Calculated properties

substrate-free HfO₂ film 5 cation layers thick, cut parallel to the (011) plane of the non-polar Pbcn crystal, Miller indices referred to a 4.9 × 5.7 × 5.2 Å cell, clean surface / r2SCAN+rVV10 (remark: not checked against measurements; it may have no barrier to the lower form; only metastable) / mean bond length of O bound to 2 cations (at the surface): 1.98 Å / mean Bader charge of O bound to 2 cations (at the surface): -1.27 e / mean bond length of O bound to 3 cations (at the surface): 2.09 Å / mean Bader charge of O bound to 3 cations (at the surface): -1.29 e
freestanding (011)-oriented ZrO₂ thin film 4 cation layers thick, cut from the ferroelectric orthorhombic Pca2_1 phase, spontaneous polarization along c, positive termination takes up 1 OH⁻ and negative termination 1 H⁺, both per 38 Å² / r2SCAN+rVV10 (remark: not checked against measurements) / mean bond length of O bound to 2 cations (at the polarization's positive face): 1.98 Å / mean Bader charge of O bound to 2 cations (at the polarization's positive face): -1.25 e / mean bond length of O bound to 3 cations (at the polarization's positive face): 2.11 Å / mean Bader charge of O bound to 3 cations (at the polarization's positive face): -1.30 e / mean bond length of OH bound to 1 cation (at the polarization's positive face): 1.94 Å / mean Bader charge of OH bound to 1 cation (at the polarization's positive face): -0.63 e
freestanding (111)-oriented Hf₀.₅Zr₀.₅O₂ thin film 5 cation layers thick, cut from the ferroelectric orthorhombic Pca2_1 phase, polar c axis, layer-by-layer Hf/Zr ordering, 1 adsorbed H₂O per face per 45 Å² surface unit cell / r2SCAN+rVV10 (remark: not checked against measurements) / mean bond length of O bound to 2 cations (at the polarization's negative face): 1.99 Å / mean Bader charge of O bound to 2 cations (at the polarization's negative face): -1.26 e / mean bond length of O bound to 3 cations (at the polarization's negative face): 2.13 Å / mean Bader charge of O bound to 3 cations (at the polarization's negative face): -1.33 e / mean bond length of O bound to 4 cations (at the polarization's negative face): 2.19 Å / mean Bader charge of O bound to 4 cations (at the polarization's negative face): -1.33 e